Simulation summary

| compound | space group | system | experiment | theory | remark | result |
|---|---|---|---|---|---|---|
| SnGeSe2 | P21/m | - | - | rev-vdW-DF2 | - | E_f -0.35 eV/atom |
| In2TeSe | P4/mmm | - | - | SevenNet-0 (machine-learned potential) | - | single-crystal elastic constant C44 7.48 GPa; polycrystalline Poisson's ratio ν (Hill average) 0.371; polycrystalline longitudinal elastic wave velocity v_l 3.067 km/s; polycrystalline transverse sound velocity 1.387 km/s; Debye temperature from elastic constants 151.9 K |
| BiAgO2 | Pmc21 | (110) face, slab thickness = 7.0 Å | - | DFT (PBE) | - | VBM depth below vacuum 3.94 eV |
| MoWTe2Se2 | Pm | - | - | DFT-LDA | doubtful: it includes the strain energy of another functional's geometry | E_f -0.39 eV/atom |
| Bi2Te2Se | R-3m | 2D sheet, 1-layer | - | PBE+D3(BJ) | - | energy of cleavage 0.43 J/m² |
| CrVCl6 | - | 2D sheet | - | r2SCAN meta-GGA | - | max. atomic spin moment m_s 2.789 μB |
| InSb | Pa-3 | (001) surface, 11.9 Å film | - | PET-OMat-S (machine-learned potential) | - | surface energy per unit area 0.28 J/m² |
| GaZr2 | I4/mcm | Ge replacing Ga, 25% Ge doping | - | DFT (PBE) | - | DOS near E_F (about ±0.4 eV) 0.903 states/eV per atom |
| Hf2NbN3 | Immm | neutral H interstitial, 30-atom cell, from the pure elements | - | DFT (PBEsol) | - | energy of formation 1.48 eV |
| Al2CuMg | Cmcm | Fe replacing Cu, 1 of 8 replaced | - | DFT (PBEsol) | - | ΔE_sub 0.34 eV |
| AlNi2O4 | I41/amd | - | - | r2SCAN meta-GGA | not the ground state | max. atomic spin moment m_s 1.375 μB |
| Sn2CGe | R3m | (11-20) face, slab thickness = 5.9 Å | - | DFT (PBEsol) | - | VBM depth below vacuum 4.38 eV |
| Zn4MgO5 | Imm2 | - | - | r2SCAN meta-GGA | doubtful | harmonic mean of the directional hole effective masses 0.708 mₑ |
| HfC | - | (001) film, about 12 Å thick, with Zr for the outermost Hf | - | DFT (PBE) | - | DOS near E_F (about ±0.2 eV) 0.158 states/eV per atom |
| stishovite (silicon dioxide) | P42/mnm | (100) face, slab thickness = 19.0 Å | SiO2 (amorphous): ionisation energy 9.4 eV | HSE06@PBE | - | VBM depth below vacuum 9.76 eV |
| Zn4SeS3 | P-43m | - | - | r2SCAN meta-GGA | - | a-axis lattice constant 5.458 Å |